Simulation summary

[ωB97M-V//ωB97X-D3(BJ)] gas-phase dissociation Hf(NMe2)3(O2CH)⁺ → Hf(NMe2)3 + O2CH⁺ (rearranged) (remark: not checked against measurements): dissociation energy at 0 K = 6.53 eV
[ωB97M-V//ωB97X-D3(BJ)] gas-phase dissociation MnCp(CO)(PF3)⁻ → MnCp(CO) + PF3⁻ (remark: not checked against measurements): dissociation energy at 0 K = 2.68 eV
[ωB97M-V//ωB97X-D3(BJ)] the gas-phase dissociation Co(CO)2(NO)(SMe2)⁻ (in loosely held pieces) → Co(CO)(NO)(SMe2)⁻ + CO (remark: not checked against measurements; spin-contaminated): dissociation energy at 0 K = 1.35 eV
[ωB97M-V//ωB97X-D3(BJ)] gas-phase dissociation Mg(iPr)2⁻ → Mg(iPr)⁻ + iPr (remark: not checked against measurements): dissociation energy at 0 K = 1.37 eV
[ωB97M-V//ωB97X-D3(BJ)] gas-phase dissociation NbF5(PMe3)⁺ (in loosely held pieces) → NbF4(PMe3)⁺ + F (remark: not checked against measurements): dissociation energy at 0 K = 3.43 eV
[ωB97M-V//ωB97X-D3(BJ)] the gas-phase dissociation GaMe3(thf)⁺ → GaMe3 + THF⁺, thf: tetrahydrofuran (remark: not checked against measurements): dissociation energy at 0 K = 2.24 eV
[ωB97M-V//ωB97X-D3(BJ)] gas-phase dissociation SiCpF3⁻ → SiCpF2⁻ + F (remark: not checked against measurements; the ion is at best metastable): dissociation energy at 0 K = 4.30 eV
[ωB97M-V//ωB97X-D3(BJ)] gas-phase dissociation CH2NMe2⁺ → NMe2⁺ (rearranged) + CH2, parent molecule: dimethylaminomethyl radical (remark: not checked against measurements): dissociation energy at 0 K = 4.37 eV
[ωB97M-V//ωB97X-D3(BJ)] gas-phase dissociation NbCl5(NMe3)⁺ (in loosely held pieces) → NbCl5⁺ + NMe3 (remark: not checked against measurements): dissociation energy at 0 K = 2.89 eV
[ωB97M-V//ωB97X-D3(BJ)] gas-phase dissociation CoCp(CO)(py)⁺ → Co(CO)(py) + Cp⁺, py: pyridine (remark: not checked against measurements): dissociation energy at 0 K = 5.71 eV
[ωB97M-V//ωB97X-D3(BJ)] gas-phase dissociation Se(NEt2)(OH)⁺ → Se(OH) + NEt2⁺ (rearranged) (remark: not checked against measurements; the ion is at best metastable): dissociation energy at 0 K = -0.30 eV
[ωB97M-V//ωB97X-D3(BJ)] gas-phase dissociation CrCp(CO)(NO)⁺ → CrCp(CO)⁺ + NO (remark: not checked against measurements; a ground state's spin is unsure; spin-contaminated): dissociation energy at 0 K = 1.29 eV
[ωB97M-V//ωB97X-D3(BJ)] gas-phase dissociation NbF5(SMe2)⁻ → NbF5⁻ + Me2S (remark: not checked against measurements): dissociation energy at 0 K = 0.56 eV
[ωB97M-V//ωB97X-D3(BJ)] the gas-phase dissociation YPhCl2⁻ (rearranged) → YPhCl⁻ (rearranged) + Cl (remark: not checked against measurements): dissociation energy at 0 K = 5.39 eV